First-principles data

r2SCAN meta-GGA predicts that MgTiZn (space group P4/nmm) has a lowest optical-branch frequency at the BZ center (negative for an imaginary mode) of 107.0 cm-1. r2SCAN meta-GGA predicts that Br3 Cs1 Sr1 (space group #62) has a lowest optical-branch frequency at the BZ center (negative for an imaginary mode) of 20.34 cm-1. HSE06 hybrid DFT gives C1 Sc1 Y1 (space group #10) (uniaxial strain ∥ [010]: +2.4%) a lowest optical-branch frequency at the BZ center (negative for an imaginary mode) of 117.7 cm-1. r2SCAN meta-GGA predicts that Ca2 Co3 Fe1 P2 Si2 (space group #5) (under biaxial strain of +2.4% in the (001) plane, other dimensions fixed) has a lowest optical-branch frequency at the BZ center (negative for an imaginary mode) of 161.4 cm-1. GFN1-xTB (tight binding) predicts that ordered InSb0.25P0.75 (space group #8) has a lowest optical-branch frequency at the BZ center (negative for an imaginary mode) of -27.54 cm-1. PBE0 gives B1 Hg2 Li1 Se4 (space group #82) a lowest optical-branch frequency at the BZ center (negative for an imaginary mode) of 32.67 cm-1. r2SCAN meta-GGA gives Sr4AsBiO (space group I4mm) a lowest optical-branch frequency at the BZ center (negative for an imaginary mode) of 62.10 cm-1. DFT (PBEsol) predicts that Fe2 Gd1 (space group #216) has a lowest optical-branch frequency at the BZ center (negative for an imaginary mode) of 134.4 cm-1. HSEsol+SOC gives BaIn2Ga2 (space group I4/mmm) (at 6 GPa) a lowest optical-branch frequency at the BZ center (negative for an imaginary mode) of 28.28 cm-1. SevenNet-l3i5 (machine-learned potential) predicts that La1 S2 Sc1 (space group #166) (at the lattice parameters of LaYS2) has a lowest optical-branch frequency at the BZ center (negative for an imaginary mode) of 73.15 cm-1. DFT (PBEsol) gives In2AlGa3P6 (space group P1) a lowest optical-branch frequency at the BZ center (negative for an imaginary mode) of 64.44 cm-1, a relative permittivity εr (electronic contribution, averaged over directions) of 10.46 and a polarization-averaged long-wavelength refractive index of 3.234. DFT-LDA gives C2 N2 S2 Zn1 (space group #12) a lowest optical-branch frequency at the BZ center (negative for an imaginary mode) of -50.32 cm-1. PET-OMat-S (machine-learned potential) predicts that Co1 Mo3 Rh2 (space group #187) has a lowest optical-branch frequency at the BZ center (negative for an imaginary mode) of 69.50 cm-1. PET-MAD-S 1.6 (machine-learned potential) predicts that Cl6 Na2 Sn1 Zn1 (space group #146) has a lowest optical-branch frequency at the BZ center (negative for an imaginary mode) of 62.36 cm-1. DFT (PBEsol) gives Ba1 O6 Sb2 (space group #123) (under biaxial strain of +2% in the (001) plane, other dimensions fixed) a lowest optical-branch frequency at the BZ center (negative for an imaginary mode) of 108.8 cm-1. r2SCAN meta-GGA gives La3YSc2Se3S3 (space group Cm) (on the lattice of La3YLu2Se3S3) a lowest optical-branch frequency at the BZ center (negative for an imaginary mode) of 82.38 cm-1. DFT (PBEsol) predicts that ScCuAg2 (space group P4mm) has a lowest optical-branch frequency at the BZ center (negative for an imaginary mode) of 125.6 cm-1. rVV10 gives Ni2InF8 (space group C2/m) (remark: not the ground state; doubtful) a lowest optical-branch frequency at the BZ center (negative for an imaginary mode) of 82.95 cm-1. DFT (PBEsol) predicts that LiLa2AuO2Se2 (space group P-4m2) (+2.4% biaxial strain in the (001) plane) has a lowest optical-branch frequency at the BZ center (negative for an imaginary mode) of 31.31 cm-1. PET-OMAD-S+D3(BJ) (machine-learned potential) predicts that S3 Se5 (space group #1) has a lowest optical-branch frequency at the BZ center (negative for an imaginary mode) of 35.04 cm-1. r2SCAN meta-GGA predicts that Nb2PtAl3 (space group Cmmm) (+2% biaxial strain in the (001) plane, other dimensions held) has a lowest optical-branch frequency at the BZ center (negative for an imaginary mode) of 57.50 cm-1. r²SCAN+D3(BJ) gives N (space group #20) (pressure: 3 GPa) (remark: doubtful: two programs disagree under rVV10) a lowest optical-branch frequency at the BZ center (negative for an imaginary mode) of 82.74 cm-1. DFT (PBEsol) gives Ni3 Si1 (space group #221) a lowest optical-branch frequency at the BZ center (negative for an imaginary mode) of 208.9 cm-1. r2SCAN meta-GGA predicts that N1 O1 P1 (space group #9) has a lowest optical-branch frequency at the BZ center (negative for an imaginary mode) of 223.3 cm-1. vdW-DF3-opt2 predicts that wurtzite InAs (uniaxial strain ∥ [11-20]: +2%) has a lowest optical-branch frequency at the BZ center (negative for an imaginary mode) of 36.34 cm-1. SevenNet-0 (machine-learned potential) gives H5 K2 Sc1 (space group #123) a lowest optical-branch frequency at the BZ center (negative for an imaginary mode) of -145.5 cm-1. DFT (PBEsol) predicts that HfAg5 (space group P4/mmm) has a lowest optical-branch frequency at the BZ center (negative for an imaginary mode) of 57.98 cm-1. PET-OMat-S (machine-learned potential) gives ordered W0.5Mo0.5GeSi (space group #38) a lowest optical-branch frequency at the BZ center (negative for an imaginary mode) of 140.5 cm-1. DFT (PBEsol) gives HfSi6C2Ge5 (space group R3m) a lowest optical-branch frequency at the BZ center (negative for an imaginary mode) of 29.88 cm-1. r2SCAN meta-GGA gives MgCd2Te3 (space group P3m1) a lowest optical-branch frequency at the BZ center (negative for an imaginary mode) of 19.31 cm-1, a relative permittivity εr (electronic contribution, averaged over directions) of 6.532 and a polarization-averaged long-wavelength refractive index of 2.556. r2SCAN meta-GGA predicts that HP3-SiS2 (under biaxial strain of +1.6% in the (001) plane, other dimensions fixed) has a lowest optical-branch frequency at the BZ center (negative for an imaginary mode) of 120.0 cm-1. PET-OMat-S (machine-learned potential) predicts that Be1 Hg2 Se2 Te1 (space group #44) has a lowest optical-branch frequency at the BZ center (negative for an imaginary mode) of 24.87 cm-1.